Calculated properties

Sc4Fe3Pd in Cmmm
functional: DFT (r2SCAN)
ρ_calc: 5.469 g/cc
mean nearest-neighbour distance: 2.738 Å
a: 6.778 Å
unit-cell edge length b: 12.43 Å
unit-cell edge length c: 3.270 Å
⟨d⟩ from the Fe site to its 8 NNs: 2.824 Å